Simulation summary

| compound | system | method | remark | Ti 2p3/2 binding energy (referenced to the Fermi level, calibrated to one measured line) [eV] |
|---|---|---|---|---|
| clean TiN(100) | surface Ti atom (bonded to 5 N, and to N of the adsorbate; 0.1 Å below the adsorbate-free surface's top heavy atom) beside intact adsorbed trimethyl(pyrrolidino)silane, adsorption density 0.86 nm⁻² | PBEsol ΔSCF on r2SCAN+rVV10 geometries | its lab check passed, but had no case like this; its calibration, in a metal, may not carry over | 454.90 |
| clean C54-TiSi2(001) | surface Ti atom (bonded to H and 7 Si, and to Si of the adsorbate; level with the adsorbate-free surface's top heavy atom) beside reacted Si2H6 (split into 2 × SiH3 (on Si and Ti)), adsorption density 0.64 nm⁻² | PBEsol ΔSCF on r2SCAN+rVV10 geometries | its lab check passed, but had no case like this; the thin slab distorts; the surface is metastable, as it has a lower form; its calibration, in a metal, may not carry over; other products may be lower | 453.87 |